DFT results

According to PBE+D3(BJ), a two-dimensional (2D) nanosheet of MgI2 (180°-twisted bilayer, I-on-I stacking) has an electron affinity χ of 2.81 eV. At the rev-vdW-DF2 level, a two-dimensional (2D) nanosheet of PbSe (bilayer, 0° twist, Pb atop Se) (remark: doubtful) shows an electron affinity χ of 5.97 eV. At the rVV10 level, a two-dimensional (2D) nanosheet of GaInS2 (bilayer, parallel stacking, S over S) (remark: doubtful) shows an electron affinity χ of 5.01 eV. At the vdW-DF-cx level, a two-dimensional (2D) nanosheet of MoS2 (180°-twisted bilayer, S-on-S stacking) shows an electron affinity χ of 4.16 eV. According to HSE06, a two-dimensional (2D) nanosheet of Bi2SeTe2 (180°-twisted bilayer, Te-on-Te stacking) has an electron affinity χ of 4.39 eV. At the PBE level, a two-dimensional (2D) nanosheet of ZrSeTe (bilayer, 180° twist, Te above a hollow site) (remark: doubtful) shows an electron affinity χ of 5.10 eV. According to revPBE+D3(BJ)-ATM, a two-dimensional (2D) nanosheet of Y2Te2Se (bilayer, 0° twist, Te atop Y) has an electron affinity χ of 4.92 eV. At the PBE+D3(BJ) level, a sheet of WS2 (two layers, turned 180°, S over a hollow) shows an electron affinity χ of 3.84 eV. At the LDA level, a sheet of InGaSe2 (two layers, turned 180°, Se over Se) (remark: doubtful) shows an electron affinity χ of 4.74 eV. According to rev-vdW-DF2, a two-dimensional (2D) nanosheet of GeBi2Te4 (bilayer, 0° twist, Te atop Bi) has an electron affinity χ of 4.38 eV. At the rev-vdW-DF2 level, a two-dimensional (2D) nanosheet of WTe2 (bilayer, one layer rotated by 180°, Te directly above W) shows an electron affinity χ of 3.85 eV. At the LDA level, a sheet of BiSbTe3 shows an electron affinity χ of 4.59 eV. At the rev-vdW-DF2 level, a sheet of PbBi2Te4 (two layers, parallel, Te over Bi) shows an electron affinity χ of 4.55 eV. According to LDA, a two-dimensional (2D) nanosheet of SnS2 (bilayer, one layer rotated by 180°, S directly above Sn) has an electron affinity χ of 5.54 eV. At the r²SCAN+D3(BJ) level, a sheet of BiSbSTe2 (two layers, parallel, Te over Sb) (remark: doubtful) shows an electron affinity χ of 5.49 eV. According to r²SCAN+rVV10, a sheet of BN (two layers, parallel, N over N) has an electron affinity χ of 1.17 eV. According to rev-vdW-DF2, a sheet of BSb (two layers, parallel, Sb over B) (remark: doubtful) has an electron affinity χ of 4.57 eV. At the HSE06 level, a two-dimensional (2D) nanosheet of PbSrPI (remark: doubtful) shows an electron affinity χ of 4.84 eV. At the optB86b-vdW level, a sheet of WSeTe (two layers, parallel, Se over W) (remark: doubtful) shows an electron affinity χ of 3.34 eV. According to WC, a two-dimensional (2D) nanosheet of BiSnSbTe4 (bilayer, 0° twist, Te atop Bi) (remark: doubtful) has an electron affinity χ of 4.44 eV. At the PBE+D3(BJ) level, a two-dimensional (2D) nanosheet of GaSe (180°-twisted bilayer, Se-on-Se stacking) shows an electron affinity χ of 3.92 eV. At the SCAN level, a two-dimensional (2D) nanosheet of ZrS2 (bilayer, 180° twist, S above subsurface S) shows an electron affinity χ of 5.33 eV. At the PBE level, a two-dimensional (2D) nanosheet of ScInSTe2 (remark: doubtful) shows an electron affinity χ of 4.61 eV. At the PBE+D3(BJ) level, a two-dimensional (2D) nanosheet of SiSSe (180°-twisted bilayer, Se-on-Se stacking) (remark: doubtful) shows an electron affinity χ of 5.46 eV.